substitutional Rh on the Ni site in amorphous Ni55W45, site-averaged
functional: PBEsol on r2SCAN geometries
remark: the same calculation in r2SCAN missed its lab check; a learned potential made the glass; some hops end in hardly any well; sites were chosen for an easy hop of the host's atom
vacancy-hop activation energy relative to Ni self-diffusion (migration barrier difference minus binding energy): -0.08 eV

substitutional Cu on the Ni site in amorphous Ni50Ta50, site-averaged
functional: RPBE on r2SCAN geometries
remark: the same calculation in r2SCAN missed its lab check; a learned potential made the glass; only 2 sites gave a value; sites were chosen for an easy hop of the host's atom
vacancy-hop activation energy relative to Ni self-diffusion (migration barrier difference minus binding energy): 0.01 eV

substitutional Al on the Ni site in amorphous Ni50Ta50, site-averaged
functional: DFT (r2SCAN)
remark: this method missed its lab check; a learned potential made the glass; only 2 sites gave a value; sites were chosen for an easy hop of the host's atom
vacancy-hop activation energy relative to Ni self-diffusion (migration barrier difference minus binding energy): 0.29 eV

substitutional Al on the Ni site in amorphous Ni55W45, site-averaged
functional: DFT (r2SCAN)
remark: this method missed its lab check; a learned potential made the glass; only 1 site gave a value; sites were chosen for an easy hop of the host's atom
vacancy-hop activation energy relative to Ni self-diffusion (migration barrier difference minus binding energy): -0.40 eV

substitutional Rh on the Ni site in amorphous Ni60Nb40, site-averaged
functional: DFT (r2SCAN)
remark: this method missed its lab check; a learned potential made the glass; only 2 sites gave a value; sites were chosen for an easy hop of the host's atom
vacancy-hop activation energy relative to Ni self-diffusion (migration barrier difference minus binding energy): -0.15 eV

substitutional Al on the Ni site in amorphous Zr61Ni39, site-averaged
functional: PBEsol on r2SCAN geometries
remark: the same calculation in r2SCAN missed its lab check; a learned potential made the glass; some hops differ from the host atom's; only 2 sites gave a value; sites were chosen for an easy hop of the host's atom
vacancy-hop activation energy relative to Ni self-diffusion (migration barrier difference minus binding energy): 0.04 eV

substitutional Mo on the Ni site in amorphous Ni50Ta50, site-averaged
functional: DFT (r2SCAN)
remark: this method missed its lab check; a learned potential made the glass; only 1 site gave a value; sites were chosen for an easy hop of the host's atom
vacancy-hop activation energy relative to Ni self-diffusion (migration barrier difference minus binding energy): -0.09 eV

Ir on Ni's site in amorphous Ni50Ta50, mean over sites
functional: DFT (r2SCAN)
remark: this method missed its lab check; a learned potential made the glass; only 2 sites gave a value; sites were chosen for an easy hop of the host's atom
vacancy-hop activation energy relative to Ni self-diffusion (migration barrier difference minus binding energy): -0.03 eV

W on Ni's site in amorphous Ni60Nb40, mean over sites
functional: DFT (r2SCAN)
remark: this method missed its lab check; a learned potential made the glass; only 1 site gave a value; sites were chosen for an easy hop of the host's atom
vacancy-hop activation energy relative to Ni self-diffusion (migration barrier difference minus binding energy): -0.01 eV